DFT results

Within transition-state theory on optB88-vdW//r²SCAN+rVV10 (no better than guessing on published processes), the initial uptake of bis(ethylcyclopentadienyl)ruthenium after the inhibitor hexamethyldisilazane (100 Pa; a layer with a one-molecule gap in each cell wherever it stays) on bare Ru(0001) vs. a-SiO2 (4.1 OH/nm²) (gas-phase precursor at a pressure of 10 Pa) (remark: r2SCAN+rVV10 missed its lab check on sticking probabilities; first steps on ideal surfaces, not a film's selectivity; one patch of a glass that a learned potential made; the reference surface relaxed to a lower form; the slab has a lower form; this approach missed its lab check on selectivity; uptake on Ru(0001) may be too high; uptake on SiO2 may be too high) is found to have a lg of the substrate-to-substrate uptake rate ratio, Ru(0001) divided by SiO2, T = 150 °C of 22.9 and a lg of the substrate-to-substrate uptake rate ratio, Ru(0001) divided by SiO2, T = 250 °C of 19.8.